First-principles data

Within PBEsol+SOC, YTiBr2Cl4 (#1) is found to have a maximum local spin moment of 0.853 Bohr magnetons and a maximum absolute local orbital moment of 0.060 Bohr magnetons.
Within HSE06+D3(BJ), MgVI4 (#166) is found to have a maximum local spin moment of 2.819 Bohr magnetons.